Within PBEsol, the PdSn(10-10) surface [P6₃/mmc, #194] (14.1 Å thick) is found to have an electron work function of 4.2 eV.
the Y₂Ni₂Cu₃(100) surface [C2/m, #12] (13.2 Å thick) was studied in HSE06, where its electron work function equals 3.1 eV.
the CaRh₂Ge₂(100) surface [P4/nmm, #129] (4.2 Å thick) was studied in r2SCAN+SOC, where its electron work function equals 4.0 eV.
the Sc₃Pd₂Zn₃(10-10) surface [P-62m, #189] (11.9 Å thick) was studied in HSE06, where its electron work function equals 3.4 eV.
Within rVV10, a 2D form of RhNi₃Se₈ [P-3m1, #164] (thickness 1 layer) is found to have an electron work function of 5.5 eV.
Within HSE06, the (11-20) surface of YRhAl4Ge2 [R-3m] (4.1 Å film) is found to have an electron work function of 4.0 eV.
Within r²SCAN, the Pd₅Se(100) surface [C2/m, #12] (11.5 Å thick) is found to have an electron work function of 4.7 eV.
Within HISS, the Mg₂Ir₃Sb(10-10) surface [P-3m1, #164] (7.7 Å thick) is found to have an electron work function of 4.2 eV.